Compound & Space group & Case & Functional & Result \\
\hline
CaAu3Zn3 & P63/m & (0001) surface, 10.5 Å film & PET-OMat-S (machine-learned potential) & surface energy 0.66 J m⁻² \\
Y3MgC & Pm-3m & neutral V_Mg defect, periodic cell with 40 atoms & OFR2 & DOS near E_F (about ±0.4 eV) 0.924 states/eV per atom \\
ZrPd2Cu & Pmmn & (100) surface, 9.1 Å film & hybrid DFT (HSE06) & vacuum work function 4.27 eV \\
PtPdZrSi2 & I-4m2 & - & DFT (r2SCAN) & computed bandgap 0.00 eV \\